First-principles data

Calculations on the reaction HCl(g) → HCl(surface, split or whole) on rearranged, initially bare monoclinic ZrO2(001) surface at an adsorbed HCl coverage of 8.4 nm⁻² (simulation cell with a 1.07 nm² cross-section parallel to the surface) with RPBE//r2SCAN+rVV10 (remark: not checked against measurements; a rebuilt layer, which a real surface needn't reach) yield a mean ΔE_rxn from zero up to this coverage of -0.65 eV and a coverage-averaged reaction energy, 5.6 nm⁻² → this coverage of -0.45 eV. With HSE06 hybrid DFT, we obtain for a Ga vacancy near the interface of Al2O3 on As-terminated In0.5Ga0.5As(001) (2.4 Å into the In0.5Ga0.5As from interface 2, the lower As-terminated (001) face of In0.5Ga0.5As against Al2O3, at a site bonded to 4 As) (remark: one site in one model; one charge is only metastable; the defect moves or rebonds away from this site; this method missed its lab check) a trap energy ET − EV for the +1/0 transition, with respect to the In0.5Ga0.5As valence band of 1.12 eV, a trap depth below the In0.5Ga0.5As conduction band edge, +1/0 transition of -0.60 eV, a trap energy ET − EV for the +1/0 transition, with respect to the a-Al2O3 valence band of 4.70 eV and a thermodynamic transition level (+1/0), energy below the conduction band minimum of amorphous Al2O3 of 0.74 eV. Calculations on an O atom (bonded to 2 In and 2 Zn; 3.61 Å from the defect) at an O vacancy holding one H (charge -1; as H on metal; the missing O was bonded to 2 In and 1 Zn; nearest metals In at 1.7 Å, Zn at 1.8 Å, In at 2.6 Å, Zn at 2.8 Å and In at 3.0 Å) in amorphous In-Zn oxide (In:Zn = 1:5) with LAK on r2SCAN geometries (remark: such values missed their lab check; a learned potential made the glass; it may ionize in a larger cell; metals trap two of the electrons, and in HSE06 such forms are almost never as stable as charge +1; the sign means little, as η is near 1) yield a C_Q(¹⁷O) of -3.20 MHz. With HSE06 hybrid DFT, we obtain for extra O atom at an interstitial site near the amorphous HfO2/amorphous InGa3Zn2O8 interface (5.9 Å into the amorphous InGa3Zn2O8 from interface 1, bonded to 1 Ga + 1 O + 1 Zn at charge 0, bonded to 3 Ga at charge -2) (remark: one site in one model; includes a wider rearrangement of the stack; not converged with the cell's size; its depth differs with its charge; this method missed its lab check; includes rebonding) an offset ΔQ of the potential energy minima in the configuration coordinate diagram, 0/-2 of 28.9 amu^½ Å. Calculations on a surface Ga atom (bonded to 3 N, and to F of the adsorbate; 0.1 Å above the adsorbate-free surface's top heavy atom) beside reacted NF3 (split into N2 (with N from the slab, on Ga) and 3 × F (on Ga)) on bare GaN(10-10) surface (at a coverage of 1.01/nm²) with PBEsol ΔSCF on r2SCAN+rVV10 geometries (remark: its lab check passed, but had no case like this; its calibration, in a metal, may not carry over; other products may be lower) yield a Ga 2p3/2 binding energy (referenced to the vacuum level of the adsorbate-free surface, calibrated to one measured line) of 1121.24 eV. With harmonic transition-state theory on r2SCAN+rVV10//rev-vdW-DF2, we obtain for Rh(CH2CHCH2)(CO)2* + O* → Rh(CH2CHCH)(CO)2* + OH* on Rh(111) (remark: the same calculation in rev-vdW-DF2 missed its lab check on barriers; a ligand is bound by another atom than usual; the slab's lower magnetic state isn't used) a log10 of the backward rate constant in site⁻¹ s⁻¹ at 300 °C and unit coverages of 1.1. With HSE06 on r2SCAN+rVV10 geometries, we obtain for O-doped 2H-MoTe2 (P63/mmc, 6.25% of Te sites substituted, 1.6×10²¹ cm⁻³) (periodically doped bulk layered solid, neutral dopants, cell held at the pristine r2SCAN+rVV10 size and shape, no spin-orbit interaction) (remark: not checked against measurements) a shift of the valence band maximum on doping, referenced to the host atomic cores of 0.326 eV, an unfolded weight at the valence band edge Ev of 62 %, an O character of the VBM of 11 %, a doping-induced conduction band edge shift (aligned at the host cores) of 0.133 eV, a band-unfolding weight of the CBM state of 70 % and an O contribution to the conduction band minimum of 0.7 %. Calculations on La on a Hf site at the (100) twin boundary of monoclinic HfO2 (q = -1, areal solute density of 1 per 1.10 nm²) with HSE06 hybrid DFT (remark: not checked against measurements; no finite-size charge correction) yield a segregation energy at the most stable site, relative to a substitutional site in bulk HfO2 (negative = favorable segregation) of -0.12 eV. With rev-vdW-DF2, we obtain for H2O2* → 2 OH* on Mo(110) (remark: this method missed its lab check; no saddle, as the path falls straight to the products; a reactant or product has no intact minimum) an E_max of the proposed path vs. gas-phase reactant of -0.87 eV. With optB88-vdW//rev-vdW-DF2, we obtain for CO on Si-terminated HfSi(210) (b < c < a setting) (remark: the same calculation in rev-vdW-DF2 missed its lab check) an energy of adsorption (negative = exothermic) of -1.39 eV and an E_form (ref. CH4(g), H2O(g), H2(g)) of 1.24 eV. With PBEsol on HSE06 geometries, we obtain for the Rh_i defect in beta-N4Si3 (P6_3/m, hexagonal) (charge -2, spin 1/2, about C3h symmetry, nucleus: N with 3 Si at 1.73 to 1.74 Å, 6.0 Å from the atom with the most spin, mean of 6 alike) (remark: this charge is never the stable one) a ¹⁴N Fermi contact hyperfine constant of 2.03 MHz, a nitrogen-14 anisotropic hyperfine parameter (A∥ − a)/2 of 0.08 MHz, a ¹⁴N nuclear quadrupole coupling constant of -2.24 MHz and a N↑ − N↓ in the atom's Voronoi cell of 0.003 electrons. Calculations on the etch step (*Si)2(*SiH)SiF + HF(g) + H2O(g) → (*Si)2SiF2 + *SiH2 + H2O(g) (HF breaking the Si-Si dimer bond, with H2O as the proton's relay; biaxially strained by +2%) on Si(100)-(2×1), with one H on each dimer atom (1.23 nm² cell) with HSE06-D3(BJ)//r2SCAN+rVV10 (remark: r2SCAN+rVV10 missed its lab check on barriers; a higher saddle may lie on the way; the saddle covers only part of the step) yield a barrier height ΔE‡ above the adsorbed pre-reaction complex of 1.14 eV.